Simulation summary

Holes in defect chalcopyrite CdAl2Se4 in I-4 was studied in HSE06 + spin-orbit coupling, where its S (900 K, doping 1e+18 cm⁻³) equals 785 uV/K, its S (900 K, doping 1e+19 cm⁻³) equals 587 uV/K, its S (900 K, doping 1e+20 cm⁻³) equals 390 uV/K and its S (900 K, doping 1e+21 cm⁻³) equals 198 uV/K.